{"formula": "Pd2Ta3", "sg": "I4/mmm", "case": "under biaxial strain of +2% in the (001) plane, other dimensions fixed", "xc": "SevenNet-0 (machine-learned potential)", "lowest optical phonon frequency at Γ (imaginary shown as negative) [cm^-1]": 70.69}
{"formula": "Ti6Cd2LiC3", "sg": "Cm", "xc": "GGA-PBEsol", "N(E) within ~0.4 eV of E_F [states/eV per atom]": 0.715, "frequency of the highest optical mode at Γ in the computed cell [cm^-1]": 687.1, "alloy formation enthalpy from the R3m parent compounds LiTi2C and CdTi2C [meV/atom]": -22.52}
{"formula": "ZnSr2TeO6", "sg": "C2/m", "xc": "SG4", "conduction-band effective mass [m0]": 0.36}
{"formula": "Na2HOCl", "sg": "P4mm", "xc": "HSE06+D3(BJ)", "remark": "doubtful", "orientationally averaged effective hole mass (harmonic average) [m0]": 1.734}